{"formula": "monoclinic La6 S3 Se2 Si1", "sg": "C2/m", "case": "(100) facet, terminated by La2SeS over La2SiS", "xc": "r²SCAN+rVV10", "La surface-atom displacement along the outward normal, referenced to the slab center [Å]": -0.11, "S surface-atom displacement along the outward normal, referenced to the slab center [Å]": 0.04, "Se surface-atom displacement along the outward normal, referenced to the slab center [Å]": 0.13}
{"formula": "orthorhombic Cs1 F2 H4 N1", "sg": "Pnma", "case": "nitrogen monovacancy", "xc": "r²SCAN with HSE06 band edges", "unpaired electron count at charge +3": 0.00, "unpaired electron count at charge +2": 1, "unpaired electron count at charge +1": 0.00}
{"formula": "monoclinic HfO2", "sg": "P2_1/c", "case": "magnesium at the hafnium position next to scandium at the hafnium position", "xc": "HSE06", "remark": "the host may rearrange around Mg_Hf(+1)", "binding energy of the complex for Mg_Hf^+ + Sc_Hf^- -> (Mg_Hf-Sc_Hf)^0 (positive means attraction) [eV]": 0.68}
{"formula": "wurtzite BeO", "sg": "P6_3mc", "case": "sulfur at the oxygen position", "xc": "r²SCAN with HSE06 band edges", "remark": "further charges may be stable", "zero-phonon line energy E_ZPL for capture of an electron by the defect with charge +1 [eV]": 7.79, "relaxation energy for electron capture in charge state +1 [eV]": 1.50, "average phonon energy for electron capture in charge state +1 [meV]": 94, "lower bound on the Huang–Rhys factor S for electron capture in charge state +1": 15.9, "classical barrier height Eb for radiationless electron capture at defect charge +1 [eV]": 6.58, "PL peak position for radiative electron capture by the +1 charge state [eV]": 6.29}
{"formula": "tetragonal Cu2 Mg1 Sn1 Te4", "sg": "I-4", "case": "tin-on-magnesium antisite", "xc": "r²SCAN+rVV10 with HSE06 band edges", "remark": "further charges may be stable", "unpaired electron count at charge +2": 0.00, "unpaired electron count at charge +1": 1, "unpaired electron count at charge 0": 0.00}
{"formula": "tetragonal Al2 B2 F2 O6 Sn1", "sg": "I4_1/amd", "case": "nitrogen at the oxygen position, site 16h at 0 0.01 0.88", "xc": "r²SCAN with HSE06 band edges", "remark": "further charges may be stable", "zero-phonon line energy E_ZPL for capture of an electron by the defect with charge 0 [eV]": 3.16, "relaxation energy for electron capture in charge state 0 [eV]": 1.80, "average phonon energy for electron capture in charge state 0 [meV]": 80, "classical barrier height Eb for radiationless electron capture at defect charge 0 [eV]": 0.26, "PL peak position for radiative electron capture by the 0 charge state [eV]": 1.36, "PL FWHM (300 K, electron capture, initial charge 0) [eV]": 0.93}
{"formula": "rhombohedral Ba4 Hf1 O6", "sg": "R-3c", "case": "neutral oxygen monovacancy, O-rich", "xc": "r2SCAN", "formation energy before relaxation [eV]": 6.74, "change in net magnetic moment [Bohr magnetons]": 0.0}
{"formula": "tetragonal Ba4 O10 Zr3", "sg": "I4/mmm", "case": "oxygen self-interstitial, in the growth that favours it most", "xc": "r²SCAN with HSE06 band edges", "remark": "further charges may be stable", "E_form (EF at midgap) [eV]": 1.38}
{"formula": "Pd2Se3", "sg": "Cmcm", "case": "(010) surface, ending in 2 Se over Se, from the bulk band edges", "xc": "HSE06", "E_vac − E_CBM [eV]": 4.50}
{"formula": "monoclinic Cr1 P1 S1 Se3", "sg": "C2/m", "case": "(111) facet, terminated by Se over CrS", "xc": "r²SCAN+rVV10", "site-projected magnetic moment of the outermost Cr atoms [Bohr magnetons]": 2.78}
{"formula": "monoclinic Ca1 F8 In2", "sg": "C2/m", "case": "fluorine self-interstitial", "xc": "HSE06", "(+/0) thermodynamic transition level above the valence band edge [eV]": 1.07, "donor ionization energy (+/0) [eV]": 5.83, "acceptor ionization energy (0/-) [eV]": 2.67, "(0/-) thermodynamic transition level below the conduction band edge [eV]": 4.23}
{"formula": "orthorhombic Ba1 Ca1 P2 Zn1", "sg": "Cmc2_1", "case": "zinc monovacancy", "xc": "r²SCAN+rVV10 with HSE06 band edges", "remark": "further charges may be stable", "zero-phonon line energy E_ZPL for capture of an electron by the defect with charge +4 [eV]": 0.96, "relaxation energy for electron capture in charge state +4 [eV]": 0.30, "average phonon energy for electron capture in charge state +4 [meV]": 18, "lower bound on the Huang–Rhys factor S for electron capture in charge state +4": 16.3, "classical barrier height Eb for radiationless electron capture at defect charge +4 [eV]": 0.37, "PL peak position for radiative electron capture by the +4 charge state [eV]": 0.66}
{"formula": "triclinic Ag1 In1 S5 Zn3", "sg": "P1", "case": "magnesium at the indium position, site 1a at 0.5 0.74 0.2, in the growth that favours it most", "xc": "r²SCAN with HSE06 band edges", "remark": "further charges may be stable", "E_form (EF at midgap) [eV]": 0.12}
{"formula": "Al2MoO6", "sg": "P42/mnm", "case": "(110) surface, ending in O (out of 3 O) over 2 O (out of 3 O) and Al4Mo2O6, from the bulk band edges", "xc": "HSE06", "ionization potential [eV]": 8.47}
{"formula": "rhombohedral B6 Ba2 Mg1 O12", "sg": "R-3", "case": "chromium at the magnesium position, in the growth that favours it most", "xc": "r²SCAN with HSE06 band edges", "remark": "further charges may be stable", "formation energy (charge -3, Fermi level at VBM) [eV]": 20.79, "formation energy (charge -4, Fermi level at VBM) [eV]": 28.55}
{"formula": "monoclinic S4 Ta1", "sg": "C2/c", "case": "(10-1) facet, terminated by S over 2 S and S", "xc": "r²SCAN+rVV10", "tensile surface stress τ averaged over in-plane directions [N/m]": 0.1}
{"formula": "Rb2Co3S4", "sg": "Ibam", "case": "(112) surface, ending in half a plane of Co over RbS, from the bulk band edges", "xc": "r2SCAN", "E_vac − E_CBM [eV]": 3.16}
{"formula": "rutile GeO2", "case": "fluorine at the oxygen position next to a germanium monovacancy", "xc": "r2SCAN", "remark": "F_O–v_Ge can rearrange into a lower defect", "(2-/3-) thermodynamic transition level above the valence band edge [eV]": 1.00}
{"formula": "4H-SiC", "case": "chlorine at the carbon position next to a carbon monovacancy", "xc": "HSE06", "total magnetisation (charge state +3) [Bohr magnetons]": 0, "total magnetisation (charge state +2) [Bohr magnetons]": 1}
{"formula": "rhombohedral Al1 Fe3 Ge1", "sg": "R-3m", "case": "(10-11) facet, terminated by FeAl over Ge", "xc": "r2SCAN", "work function [eV]": 4.51}
{"formula": "hexagonal Ag1 La3 Se7 Si1", "sg": "P6_3", "case": "lanthanum monovacancy", "xc": "r²SCAN with HSE06 band edges", "remark": "further charges may be stable", "(+/2-) thermodynamic transition level above the valence band edge [eV]": 0.65, "(+/2-) thermodynamic transition level below the conduction band edge [eV]": 1.71, "(2-/3-) thermodynamic transition level above the valence band edge [eV]": 0.93, "(2-/3-) thermodynamic transition level below the conduction band edge [eV]": 1.43}
{"formula": "Sr4As2O", "sg": "I4/mmm", "case": "(001) surface, ending in Sr over As, from the bulk band edges", "xc": "HSE06", "ionization potential [eV]": 3.71}
{"formula": "orthorhombic Ga2 Sc1", "sg": "Imma", "case": "(011) facet, terminated by Ga over ScGa", "xc": "r2SCAN", "surface energy [J/m²]": 1.16}
{"formula": "AgIn3P2Se2", "sg": "P-4m2", "case": "P on Se's site, in the growth that favours it most", "xc": "r²SCAN+rVV10 with HSE06 band edges", "E_form (EF at midgap) [eV]": 1.00}